{"formula": "Co2AgCu", "sg": "R3m", "case": "(11-20) surface plane, 7.8 Å thick film", "xc": "r2SCAN+rVV10", "work function [eV]": 4.3}
{"formula": "CaIrB", "sg": "C2/m", "case": "(100) surface, 10.4 Å film", "xc": "DFT-r2SCAN", "work function [eV]": 4.1}
{"formula": "YCu4Zn2", "sg": "I4/mmm", "case": "(101) surface, 7.8 Å film", "xc": "r2SCAN+SOC", "work function [eV]": 4.6}
{"formula": "Ru3CuAl2", "sg": "P-3m1", "case": "(10-10) surface plane, 10.9 Å thick film", "xc": "DFT-HSE06", "work function [eV]": 4.8}